First-principles data

When Al-site Si in glassy Al-O-N (42.9 at.% O and 14.3 at.% N, balance Al) (mean across sites) is calculated with hybrid DFT (HSE06) (remark: this method failed its lab check in oxides; a learned potential made the glass), the U_eff = E(q+1) + E(q−1) − 2E(q) at q = 0 is -1.02 eV.

When amorphous Si58Al33Sr9 oxide is calculated with r2SCAN+rVV10 (remark: a learned potential made the glass), the specific mass is 2.73 g/cm^3.

We ran r2SCAN+rVV10 on amorphous Si73Ca27 oxide (remark: a learned potential made the glass) and found that its glass-limit thermal conductivity at room temperature from Cahill's formula is 1.0 W m-1 K-1, its κ_min (Cahill-Pohl, high-T limit) is 1.2 W m-1 K-1, its vL is 5.80 km s⁻¹ and its shear wave speed is 3.28 km s⁻¹.

When glassy Ta0.44Hf0.32Y0.24O2.1 is calculated with r2SCAN+rVV10 (remark: a learned potential made the glass; this method failed its lab check; its conductivities tend to be low), the thermal conductivity at 600 K from Allen-Feldman theory is 0.938 W m-1 K-1.

When Zr-site Pb in glassy O-Zr (33.3 at.% Zr, balance O) (mean across sites) is calculated with hybrid DFT (HSE06) (remark: this method failed its lab check; a learned potential made the glass), the (-/0) charge transition level above the VBM is 3.03 eV, the (-/0) charge transition level below the CBM is 2.18 eV, the (2-/-) charge transition level above the VBM is 2.43 eV, the (2-/-) charge transition level below the CBM is 2.77 eV, the (2-/0) charge transition level above the VBM is 2.73 eV and the (2-/0) charge transition level below the CBM is 2.48 eV.

When interstitial N in amorphous MgAl2O4 (mean over sites) is calculated with DFT (r2SCAN) (remark: the same calculation in HSE06 failed its lab check; a learned potential made the glass), the (3-/-) charge transition level above the VBM is 2.35 eV and the (3-/0) charge transition level above the VBM is 2.10 eV.

When glassy Ti0.49Ta0.31Al0.2O2.06 is calculated with r2SCAN+rVV10 (remark: a learned potential made the glass), the gravimetric density is 5.318 g/cm^3, the Young's modulus is 111.413 GPa, the mean cation coordination number is 5.444, the mean bond distance is 1.927 Å and the formation energy per atom (E_form) is -3.175 eV atom⁻¹.

We ran r2SCAN+rVV10 on glassy Si0.94Zn0.06Ox (remark: a learned potential made the glass; the cells have voids) and found that its mean Born charge of O is -1.60 e, its mean Born charge of Si is 3.19 e and its mean Born charge of Zn is 1.77 e.

When glassy InSnGaOx (In:Sn:Ga = 41:40:19) is calculated with r2SCAN+rVV10 (remark: a learned potential made the glass; this method failed its lab check; its conductivities tend to be low), the diffuson thermal conductivity (Allen-Feldman) at room temperature is 0.791 W m-1 K-1 and the 300 K thermal diffusivity is 0.319 mm²/s.

We ran DFT (r2SCAN) on amorphous Zr78Ni22 (remark: a learned potential made the glass; this method failed its lab check) and found that its total thermal conductivity at room temperature is 5.29 W m-1 K-1, its electronic contribution to the thermal conductivity at room temperature is 4.67 W m-1 K-1 and its lattice component of the thermal conductivity at room temperature is 0.62 W m-1 K-1.

When amorphous Cu51La49 is calculated with DFT (r2SCAN) (remark: a learned potential made the glass), the Kubo–Greenwood electrical resistivity at room temperature is 141 μΩ cm.

When amorphous Zn54In46 oxide is calculated with r2SCAN+rVV10 (remark: a learned potential made the glass; this method failed its lab check; its conductivities tend to be low), the thermal conductivity at 100 K from Allen-Feldman theory is 0.460 W m-1 K-1, the thermal conductivity at 150 K from Allen-Feldman theory is 0.590 W m-1 K-1, the thermal conductivity at 200 K from Allen-Feldman theory is 0.678 W m-1 K-1, the thermal conductivity at 250 K from Allen-Feldman theory is 0.736 W m-1 K-1, the thermal conductivity at 400 K from Allen-Feldman theory is 0.824 W m-1 K-1 and the thermal conductivity at 500 K from Allen-Feldman theory is 0.849 W m-1 K-1.

When amorphous Al oxynitride with 50% N is calculated with r2SCAN+rVV10 (remark: a learned potential made the glass), the electronic dielectric constant is 3.60 and the ε(0) is 9.64.

We ran r2SCAN+rVV10 on 35.4In2O3–22Ga2O3–42.5GeO2 glass (mol%) (remark: a learned potential made the glass; this method failed its lab check; its conductivities tend to be low) and found that its thermal conductivity at 100 K from Allen-Feldman theory is 0.419 W m-1 K-1, its thermal conductivity at 150 K from Allen-Feldman theory is 0.547 W m-1 K-1, its thermal conductivity at 200 K from Allen-Feldman theory is 0.633 W m-1 K-1, its thermal conductivity at 250 K from Allen-Feldman theory is 0.693 W m-1 K-1, its thermal conductivity at 400 K from Allen-Feldman theory is 0.786 W m-1 K-1 and its thermal conductivity at 500 K from Allen-Feldman theory is 0.815 W m-1 K-1.

When glassy silicon tantalum yttrium oxynitride (Si0.52Ta0.27Y0.21O1.236N0.53) is calculated with DFT (r2SCAN) (remark: a learned potential made the glass), the calculated E_gap (incl. tail states) is 2.895 eV.

When glassy Si0.57Al0.23Mg0.2O1.69 is calculated with a learned potential, the specific mass is 2.490 g/cm^3, the number density is 74.514 atoms/nm³ and the mean cation coordination number is 4.208.